First-principles data

Formula, Symmetry, System, measured, Method, Remark, Result
LiSn, "I213, No. 199", -, -, PBEsol with the coupling to phonons, -, Sommerfeld constant γ 2.83 mJ/(mol K²)
RbIrPbH6, "F-43m, No. 216", -, -, GGA-PBEsol, -, mass per unit volume 6.89 g/cm³
SrCa2(O2)3, C2, -, -, r²SCAN, -, E_form -2.11 eV atom⁻¹
LiAsF6, "Fm-3m, No. 225", -, -, HSE, -, calculated smallest valence-to-conduction band separation at the same k-point 8.06 eV
Heusler DyAg2In, -, -, -, r²SCAN, 4f moments left out, net magnetic moment μ 0.00 Bohr magnetons per atom
Li3BN2, P42/mnm, -, -, "an independent-particle absorption spectrum (r2SCAN+rVV10, shifted to HSE06's gap)", "by direct transitions alone, 0.55 eV above the indirect gap", photon energy at which the absorption coefficient reaches 1 μm⁻¹ 5.24 eV
GaCrO3, "R3c, No. 161", -, -, r2SCAN+U, -, net magnetic moment μ 0.60 Bohr magnetons per atom
half-Heusler HfRhSb, F-43m, -, -, r²SCAN, -, electron effective mass m* 1.29 m₀
Y2TcH6, Fm-3m, no spin, -, r²SCAN, -, mass per unit volume 5.19 g/cm³; cohesive energy 3.78 eV atom⁻¹; density of states at the Fermi energy 0.523 per eV per atom
RbCaBr3, "Pnma, No. 62", -, -, r²SCAN, -, mass per unit volume 3.45 g/cm³; E_compound − E_competing phases -18 meV atom⁻¹; cohesive energy 3.58 eV atom⁻¹
GeSe2, Pna21, -, -, "r2SCAN+D4 with independent particles and r2SCAN+D4's gap, where absorption reaches 1 per μm", "by direct transitions alone, 0.33 eV above the indirect gap", photon energy at which the absorption coefficient reaches 1 μm⁻¹ 2.11 eV
LuTi3H8, "Pm-3m, No. 221", -, -, r²SCAN, -, mass per unit volume 5.75 g/cm³; E_compound − E_competing phases 38 meV atom⁻¹; cohesive energy 3.65 eV atom⁻¹; density of states at the Fermi energy 0.41 per eV per atom
K2NbO3(OH), "P21, No. 4", -, -, r²SCAN, -, calculated energy band gap 2.45 eV
KCuPtS3, "Cmcm, No. 63", -, -, r²SCAN, -, net magnetic moment μ 0.00 Bohr magnetons per atom
HgZnO2, "P-4m2, No. 115", -, -, optB86b-vdW, -, cell volume per atom 14.6 Å³ per atom
Li7O2BrCl2, "I4/mmm, No. 139", -, -, HSE, -, calculated smallest valence-to-conduction band separation at the same k-point 6.54 eV
Nb2BeGe, "P21/m, No. 11", -, -, anisotropic Eliashberg theory in r2SCAN, -, anisotropic Migdal–Eliashberg critical temperature Tc calculated with r²SCAN 0.0 K
Cs3Mn2GeCl9, "P63/mmc, No. 194", -, -, r2SCAN+rVV10, -, "DOS effective mass of electrons mde 3.17 m₀; m*e along the lightest axis 3.01 m₀; electron effective mass in the heaviest direction 5.35 m₀; energy of the next band above the CBM at the same k-point, relative to the CBM 0.05 eV; hole DOS mass 2.77 m₀; smallest principal effective mass of holes 1.36 m₀"
Sr2GaTaO6, "I4/m, No. 87", -, -, "r2SCAN, of the electrons alone, at long wavelengths", -, refr. index 2.040; linear birefringence 0.009
IrPdB, "Fdd2, No. 43", -, -, r²SCAN, -, mass per unit volume 13.83 g/cm³; E_compound − E_competing phases -53 meV atom⁻¹; cohesive energy 6.11 eV atom⁻¹; density of states at the Fermi energy 0.41 per eV per atom
Cs2ThO3, "P63/mcm, No. 193", -, Cs2ThO3 (cubic): density 6.349 g/cm³ (theoretical (X-ray) density), r²SCAN, -, mass per unit volume 6.43 g/cm³; E_compound − E_competing phases 111 meV atom⁻¹; cohesive energy 5.22 eV atom⁻¹
Ba8HfSn7O24, P4/mmm, -, -, r²SCAN, -, E_form -2.62 eV atom⁻¹
Mg3BN3, "P4/mmm, No. 123", -, -, r2SCAN+rVV10, -, calculated energy band gap 0.61 eV
Cs2NaGaP2, "Ibam, No. 72", -, -, "r2SCAN, of the electrons alone", -, refr. index 2.462
L21-Ni2TiAl, -, -, -, "phonons alone in r2SCAN, at 300 K", -, mean free path of conduction electrons at 300 K with the r2SCAN meta-GGA 2.5 nm
Co3PtN, "Pm-3m, No. 221", -, -, "phonons alone in PBEsol, with the spins held in order, at 300 K", -, resistivity due to electron-phonon scattering at 300 K 20.08 uOhm cm; phonon-limited electron MFP at 300 K 8.9 nm
Ca2TiSnO6, P21/c, -, -, r2SCAN with independent particles and G0W0's gap, -, high-frequency dielectric constant ε∞ in the independent-particle approximation 4.08; Abbe number 30.1; spread of the absorption onset energy E_onset between polarisations 0.69 eV; absorption coefficient at 230 nm 17.29 per μm
LiInBi2, "P4/mmm, No. 123", -, -, r2SCAN+rVV10, -, cell volume per atom 26.6 Å³ per atom
CaAl2S4, "I-4, No. 82", -, -, GGA-PBEsol, -, net magnetic moment μ 0.00 Bohr magnetons per atom
BaSnS3, "Pnma, No. 62", -, -, r²SCAN, -, net magnetic moment μ 0.00 Bohr magnetons per atom
Na2Au, "I4/mcm, No. 140", -, -, GGA-PBEsol, -, logarithmic average phonon frequency ω_log 8.6 meV; λ × mean-squared phonon energy 30 meV²
AgSiAsTe, "Pca21, No. 29", -, -, "at 0 K, r2SCAN", -, largest component of the clamped Pockels tensor 3.82 pm/V; maximum n³r (clamped) 155.1 pm/V; best-direction ratio of clamped n³r to the dielectric constant along the field 11.19 pm/V